| Crystal | Space group | Method | Electron effective mass [mₑ] |
|---|---|---|---|
| Sr2Bi2O7 | Imma, #74 | r2SCAN+D4 | 0.30 |
| KTaSe2 | P-6m2, #187 | r²SCAN | 0.58 |
| Mg6BeSe3Te4 | R3m, #160 | r2SCAN-L | 0.22 |
| RbLiCl2 | P4/nmm, #129 | LDA | 0.42 |
| Ga6PAs5 | P3m1, #156 | PBEsol | 0.06 |
| LiTaIrAl | F-43m, #216 | r²SCAN | 0.34 |
| LuMgPO | R-3m, #166 | PBEsol | 0.34 |
| YScO2S | P4mm, #99 | PBEsol | 0.80 |
| Mg3Cd4S5Se2 | R3m, #160 | r²SCAN | 0.21 |
| Pb2Cd3STe4 | R3m, #160 | rev-vdW-DF2 | 0.18 |
| RbCuAg2TeSe | Cm, #8 | LDA | 0.45 |
| Al2PAs | R3m, #160 | TASK | 0.31 |